First-principles data

hydroxyl-terminated α-Al₂O₃(0001), 15.3 bridging OH per nm², reaction O-H* + BCl3 → O-BCl2* + HCl (first ligand exchange), 1.37 nm² cell / ωB97M-V//r2SCAN+rVV10 (remark: r2SCAN+rVV10 missed its lab check on barriers) / activation energy with respect to the adsorbed reactant: 0.43 eV / E_TS − E(separated reactants): -1.10 eV
bare Ru(0001), C atom (in C5H5Co; bonded to H, 2 C and Co; one of 5 alike) of the adsorbed product of the step Co(C5H5)(CO)* → Co(C5H5)* + CO* (earlier: CoCp(CO)2 dissociates at its bond to CO), coverage 0.99 per nm² / r2SCAN on r2SCAN+rVV10 geometries (remark: not fully relaxed in its magnetic state; may be in another magnetic state; the product may have lower forms) / ground-state QTAIM charge of C: -0.13 e / final-state partial charge on C from Bader analysis, including the charge of the core hole: -1.24 e / core-hole-induced increase in the adsorbate's Bader electron count (overestimates CT): 0.80
RuCp2 adsorbed on β-Si3N4(0001) with 6.0 NH2 and 6.0 NH per nm², coverage 0.67 per nm², intact / r2SCAN+rVV10 / surface distortion energy: 0.01 eV / molecular deformation energy on adsorption: 0.00 eV / interaction energy between the deformed adsorbate and the deformed surface: -0.57 eV / ΔE_c,nl on adsorption (nonlocal dispersion term): -0.39 eV
electron-induced dipolar dissociation of gaseous MnH(CO)₅ into H⁻ and Mn(CO)₅⁺ / PBE0-D3(BJ)//ωB97X-D3(BJ) (remark: not checked against measurements) / 0 K thermochemical threshold energy: 9.66 eV
polar orthorhombic Hf₀.₅Zr₀.₅O₂ (S.G. 29, Pca21), 1.56% O site vacancies, uncompensated, (001) film at 0% biaxial strain, one quasi-random Hf16Zr16O63 cell, single domain, axis 1 the long one and 3 along the polarization as counted from fluorite / LDA (remark: not checked against measurements) / effective d33 of a film clamped by its substrate, along the film normal: -4.92 pm/V
octafluorocyclobutane adsorbed on bare monoclinic ZrO2(-111), coverage 0.75 per nm², intact / r2SCAN+rVV10 / shortest F(adsorbate)-Zr(surface) bond length: 2.64 Å / largest-magnitude change in C-F bond length on adsorption (signed): 0.022 Å
H_i in amorphous InGaZnO₄ generated with a cooling rate of 3 K/ps / r²SCAN (remark: a learned potential made the glass; not checked against measurements; some of its traps are shallow in r2SCAN, and may ionise in a larger cell) / standard deviation over sites of the energy difference ΔE (hydroxyl adjacent to two trapped electrons minus hydride) at charge -1: 0.30 eV
α-cristobalite SiO2(101) with 4.9 single silanols per nm², C atom (in C9H23HfN2O; bonded to 3 H and N; 3.0 Å above the adsorbate-free surface's top heavy atom) of the adsorbed product of the step O-Hf(NEtMe)3* + iPrOH → O-Hf(NEtMe)2(OiPr)* + HNEtMe (earlier: Hf(NEtMe)4 binds at O-H and loses NEtMe as HNEtMe), coverage 0.61 per nm² / r2SCAN+rVV10 (remark: the product may have lower forms) / smallest bond length d(C–H): 1.09 Å / largest bonded C–H distance: 1.10 Å / r(C-N): 1.45 Å
cassiterite (tin dioxide), point defect Ta_Sn / r²SCAN / Q_Bader(Ta), q = +1: 3.10 e
hydrogenated amorphous silicon (a-Si:H) containing 10% hydrogen (H₁₂Si₁₀₈ supercell), reaction Si-H + H2 → Si-H + H2 of one molecule with one Si-H bond, at one 1.5 Å bond picked as typical, with the attacked Si bonded to H at 1.50, Si at 2.33, Si at 2.35 and Si at 2.48 Å, and the leaving H to 1 Si, before the molecule comes / r2SCAN+rVV10 (remark: a learned potential made the glass) / Bader charge on Si at the site of attack: 0.65 e / Bader charge of the leaving hydrogen: -0.62 e
a single Mo adatom on Cu(111) with Ti in a quarter of its top layer / RPBE (remark: the same calculation in r2SCAN+rVV10 missed its lab check on metal adatoms; the added element's arrangement is assumed) / energy of adsorption from the free atom (negative for stable adsorption): -2.697 eV
Si(100)-(2×1), with one Cl on each dimer atom, C atom (in CH3; bonded to 3 H, and to Si of the surface) of reacted HfCp2Me2 (split into C11H13ClHf (with Cl from the slab, with no bond to the surface) and CH3 (on Si)), coverage 0.85 per nm² / PBEsol ΔSCF on r2SCAN+rVV10 geometries (remark: not checked against measurements; other products may be lower) / core-level C 1s binding-energy shift (relative to C bonded to 3 H and Hf in gaseous HfCp2Me2): 0.47 eV
non-crystalline In–Ga–Zn oxide with [In]:[Ga]:[Zn] = 5:1:3, Ga atom (bonded to 5 O; 4.00 Å from the defect) at interstitial H (charge -1; as H on metal; nearest metals In at 1.8 Å, Zn at 1.9 Å, In at 2.7 Å, Zn at 2.8 Å and Zn at 3.6 Å) / r²SCAN (remark: such values missed their lab check; a learned potential made the glass; usually not the lowest form at this charge) / ⁷¹Ga quadrupole coupling C_Q (eQV_zz/h): -25.5 MHz / asymmetry parameter of the nuclear quadrupole interaction: 0.28
isolated Ru adatom on Ir(111) at an A step (square microfacet) / r2SCAN+rVV10 (remark: this method missed its lab check on metal adatoms; functionals disagree on its spin) / E_ad at the lower side of the step edge (isolated-atom reference, negative = stable): -6.487 eV
gaseous CrF3, name: chromium trifluoride / B2GP-PLYP-D3(BJ)//ωB97X-D3(BJ) (remark: not checked against measurements) / ionisation energy (vertical): 11.54 eV / adiabatic ionisation potential (AIP): 11.33 eV / E(neutral) − E(anion) with both at the neutral equilibrium geometry: 1.38 eV / adiabatic electron affinity E_ea: 2.50 eV / anion vertical electron detachment energy (VEDE): 3.64 eV
amorphous Ga-Zn-O with Ga:Zn = 5:1, O atom (bonded to 3 Ga at 1.85 to 1.98 Å), defect-free, quenched sample 1 / r²SCAN (remark: such values missed their lab check; a learned potential made the glass; the sign means little, as η is near 1) / ¹⁷O quadrupole coupling constant (C_Q): 4.25 MHz / asymmetry parameter of the nuclear quadrupole interaction: 0.98